DFT results

At the r2SCAN level, an O atom (bonded to 3 In and 1 Ga; 2.69 Å from the defect) at an O vacancy holding one H (charge -1; as H on metal; the missing O was bonded to 2 In and 1 Ga; nearest metals Ga at 1.8 Å, In at 2.0 Å, In at 2.4 Å, In at 3.4 Å and In at 3.5 Å) in a-InGaO (In:Ga = 2:1) (remark: such values missed their lab check; a learned potential made the glass; it may ionize in a larger cell; metals trap two of the electrons, and in HSE06 such forms are almost never as stable as charge +1; includes a lasting rearrangement of the glass) shows an oxygen-17 quadrupolar coupling C_Q of 2.25 MHz and an asymmetry parameter of the nuclear quadrupole interaction of 0.58.